DFT results

Crystal & Case & Theory & Wiberg bond index between Cr and the ring N of the ligand & Minimum Cr–water Wiberg bond order & Greatest Cr–O$_{w}$ Wiberg index among the water ligands \\
\hline
[Cr(C$_{2}$H$_{3}$N$_{3}$)$_{2}$(H$_{2}$O)$_{4}$]3+ cation in aqueous media & octahedral, quartet, ligand bound by 2 ring N, protonated at ring N ×2; ligand, in any protonation state: 1,2,4-triazole & ωB97M-V/SMD//B3LYP-D4 with no outer waters & 0.43 & 0.32 & 0.36 \\